Calculated properties

Cs₅Te₃ (I4/m); G0W0@r²SCAN, with spin-orbit coupling where it matters, at 300 K; G0W0 hole density-of-states effective mass 6.13 m_e
MgSiSr (Pnma); G0W0@r²SCAN, with spin-orbit coupling where it matters, at 300 K; G0W0 hole density-of-states effective mass 0.60 m_e
Cd4ZnSe5 (R3m); G0W0@r²SCAN, with spin-orbit coupling where it matters, at 300 K; G0W0 hole density-of-states effective mass 0.75 m_e
Ca4Bi2O (I4/mmm); G0W0@r²SCAN, with spin-orbit coupling where it matters, at 300 K; G0W0 hole density-of-states effective mass 0.39 m_e
CNGS (Ca₃Ga₃NbO₁₄Si₂); G0W0@r²SCAN, with spin-orbit coupling where it matters, at 300 K; G0W0 hole density-of-states effective mass 4.47 m_e
Ba₂GeP₂ (P2₁/c); G0W0@r²SCAN, with spin-orbit coupling where it matters, at 300 K; G0W0 hole density-of-states effective mass 1.07 m_e
InScTe₃ (Cmc2₁); G0W0@r²SCAN, with spin-orbit coupling where it matters, at 300 K; G0W0 hole density-of-states effective mass 0.56 m_e
LiBeP (P4/nmm), start: r²SCAN, carriers: holes; G0W0@r²SCAN, with spin-orbit coupling where it matters, at 300 K; G0W0 hole density-of-states effective mass 1.65 m_e